DFT results

the SrCu2Ga(11-20) surface (R-3m) (d_slab = 6.4 Å) was studied in PBE+D3(BJ) (remark: doubtful: it includes the strain energy of another functional's geometry), where its surface energy per unit area equals 1.21 J/m^2.